Computed values

At the binary-encounter-Bethe (BEB) theory on G0W0 levels//ωB97X-D3(BJ) level, gaseous MnCp(CO)(NCMe) (name: (acetonitrile)(carbonyl)(cyclopentadienyl)manganese) (remark: not checked against measurements; a ground state's spin is unsure) shows a total electron-impact ionization cross section at the peak of 27.9 Å² and an electron energy E_max at peak ionization cross section of 78 eV.
According to binary-encounter-Bethe (BEB) theory on G0W0 levels//ωB97X-D3(BJ), gaseous Te(SiH3) (name: (silyl)tellurium) (remark: this method missed its lab check) has a total electron-impact ionization cross section at the peak of 10.6 Å².
At the binary-encounter-Bethe (BEB) theory on G0W0 levels//ωB97X-D3(BJ) level, gaseous BF3(NHMe2) (name: (dimethylamine)trifluoroboron) (remark: this method missed its lab check) shows a total electron-impact ionization cross section at the peak of 12.8 Å².
At the binary-encounter-Bethe (BEB) theory on G0W0 levels//ωB97X-D3(BJ) level, gaseous W(C2Me2)(CO)4 (name: (2-butyne)tetracarbonyltungsten) (remark: not checked against measurements) shows a total electron-impact ionization cross section at the peak of 28.6 Å² and an electron energy E_max at peak ionization cross section of 78 eV.
According to binary-encounter-Bethe (BEB) theory on G0W0 levels//ωB97X-D3(BJ), gaseous C5F10O (name: perfluoro(3-methyl-2-butanone)) (remark: this method missed its lab check) has a total electron-impact ionization cross section at the peak of 19.6 Å².
At the binary-encounter-Bethe (BEB) theory on G0W0 levels//ωB97X-D3(BJ) level, gaseous SnH(OH)3 (name: hydridotrihydroxotin) (remark: this method missed its lab check) shows a total electron-impact ionization cross section at the peak of 9.87 Å².
According to binary-encounter-Bethe (BEB) theory on G0W0 levels//ωB97X-D3(BJ), gaseous SeHF (name: fluorohydridoselenium) (remark: this method missed its lab check) has a total electron-impact ionization cross section at the peak of 5.44 Å².
According to binary-encounter-Bethe (BEB) theory on G0W0 levels//ωB97X-D3(BJ), gaseous IMe (name: 1,3-dimethylimidazol-2-ylidene) (remark: this method missed its lab check) has a total electron-impact ionization cross section at the peak of 17.0 Å².
According to binary-encounter-Bethe (BEB) theory on G0W0 levels//ωB97X-D3(BJ), gaseous TaCl4(NMe2) (name: tetrachloro(dimethylamido)tantalum) (remark: not checked against measurements) has a total electron-impact ionization cross section at the peak of 26.5 Å² and an electron energy E_max at peak ionization cross section of 70 eV.
According to binary-encounter-Bethe (BEB) theory on Hartree-Fock orbitals with an ωB97M-V threshold, gaseous SiH(CF3) (name: hydrido(trifluoromethyl)silicon) (remark: this method missed its lab check) has a total electron-impact ionization cross section at the peak of 7.53 Å².
At the binary-encounter-Bethe (BEB) theory on G0W0 levels//ωB97X-D3(BJ) level, gaseous WH3 (name: tungsten trihydride) (remark: not checked against measurements) shows a total electron-impact ionization cross section at the peak of 7.99 Å² and an electron energy E_max at peak ionization cross section of 60 eV.
At the binary-encounter-Bethe (BEB) theory on G0W0 levels//ωB97X-D3(BJ) level, gaseous AlCl2(OtBu) (name: (tert-butoxo)dichloroaluminium) (remark: this method missed its lab check) shows a total electron-impact ionization cross section at the peak of 22.1 Å².
According to binary-encounter-Bethe (BEB) theory on Hartree-Fock orbitals with an ωB97M-V threshold, gaseous GeMe3(dmae) (name: (2-dimethylaminoethoxy)trimethylgermane) (remark: this method missed its lab check) has a total electron-impact ionization cross section at the peak of 26.0 Å².
According to binary-encounter-Bethe (BEB) theory on G0W0 levels//ωB97X-D3(BJ), gaseous TaCl4(OEt) (name: tetrachloro(ethoxo)tantalum) (remark: not checked against measurements) has a total electron-impact ionization cross section at the peak of 25.3 Å² and an electron energy E_max at peak ionization cross section of 72 eV.
According to binary-encounter-Bethe (BEB) theory on G0W0 levels//ωB97X-D3(BJ), gaseous Mg(OH)(Me-amd) (name: (N,N'-dimethylacetamidinato)(hydroxo)magnesium) (remark: this method missed its lab check) has a total electron-impact ionization cross section at the peak of 20.4 Å².
At the binary-encounter-Bethe (BEB) theory on G0W0 levels//ωB97X-D3(BJ) level, gaseous Ta(NMe2)2 (name: bis(dimethylamido)tantalum) (remark: not checked against measurements) shows a total electron-impact ionization cross section at the peak of 25.1 Å² and an electron energy E_max at peak ionization cross section of 66 eV.
At the binary-encounter-Bethe (BEB) theory on G0W0 levels//ωB97X-D3(BJ) level, gaseous InMe3(OH2) (name: aquatrimethylindium) (remark: this method missed its lab check) shows a total electron-impact ionization cross section at the peak of 17.5 Å².
According to binary-encounter-Bethe (BEB) theory on G0W0 levels//ωB97X-D3(BJ), gaseous SnHBr (name: bromohydridotin) (remark: this method missed its lab check) has a total electron-impact ionization cross section at the peak of 9.75 Å².
At the binary-encounter-Bethe (BEB) theory on G0W0 levels//ωB97X-D3(BJ) level, gaseous NiF(acac) (name: (acetylacetonato)fluoronickel) (remark: not checked against measurements) shows a total electron-impact ionization cross section at the peak of 19.0 Å² and an electron energy E_max at peak ionization cross section of 94 eV.
At the binary-encounter-Bethe (BEB) theory on G0W0 levels//ωB97X-D3(BJ) level, gaseous Mo(iPrCp) (name: (isopropylcyclopentadienyl)molybdenum) (remark: not checked against measurements) shows a total electron-impact ionization cross section at the peak of 29.0 Å² and an electron energy E_max at peak ionization cross section of 67 eV.
According to binary-encounter-Bethe (BEB) theory on G0W0 levels//ωB97X-D3(BJ), gaseous WOF2 (name: difluorooxotungsten) (remark: not checked against measurements) has a total electron-impact ionization cross section at the peak of 8.42 Å² and an electron energy E_max at peak ionization cross section of 96 eV.
At the binary-encounter-Bethe (BEB) theory on G0W0 levels//ωB97X-D3(BJ) level, gaseous CF3SF5 (name: trifluoromethylsulfur pentafluoride) (remark: this method missed its lab check) shows a total electron-impact ionization cross section at the peak of 12.9 Å².
At the binary-encounter-Bethe (BEB) theory on G0W0 levels//ωB97X-D3(BJ) level, gaseous HfCp2Br (name: bromobis(cyclopentadienyl)hafnium) (remark: not checked against measurements) shows a total electron-impact ionization cross section at the peak of 34.0 Å² and an electron energy E_max at peak ionization cross section of 66 eV.
At the binary-encounter-Bethe (BEB) theory on G0W0 levels//ωB97X-D3(BJ) level, gaseous HfCpCl3 (name: trichloro(cyclopentadienyl)hafnium) (remark: not checked against measurements) shows a total electron-impact ionization cross section at the peak of 25.7 Å² and an electron energy E_max at peak ionization cross section of 70 eV.
At the binary-encounter-Bethe (BEB) theory on G0W0 levels//ωB97X-D3(BJ) level, gaseous Ru(dmae) (name: (2-dimethylaminoethoxo)ruthenium) (remark: not checked against measurements; a ground state's spin is unsure) shows a total electron-impact ionization cross section at the peak of 26.5 Å² and an electron energy E_max at peak ionization cross section of 70 eV.
At the binary-encounter-Bethe (BEB) theory on G0W0 levels//ωB97X-D3(BJ) level, gaseous Te(OiPr)2 (name: diisopropoxotellurium) (remark: this method missed its lab check) shows a total electron-impact ionization cross section at the peak of 26.3 Å².